Ra₂U₂O₇ (Imma) (temperature: 600) was studied in Boltzmann equation in r2SCAN+U (remark: without scattering by spins), where its κl,avg at T = 600 K from r²SCAN+U equals 1.17 W/(m K), its lattice thermal conductivity along the least conductive direction at 600 K (BTE, r2SCAN+U) equals 1.12 W/(m K) and its κL,max/κL,min at 600 K from the r²SCAN+U phonon BTE equals 1.08. AlCrO3 (R3c) (temperature: 600) was studied in Boltzmann equation in r2SCAN+U (remark: without scattering by spins), where its κl,avg at T = 600 K from r²SCAN+U equals 13.7 W/(m K), its lattice thermal conductivity along the least conductive direction at 600 K (BTE, r2SCAN+U) equals 13.23 W/(m K) and its κL,max/κL,min at 600 K from the r²SCAN+U phonon BTE equals 1.10.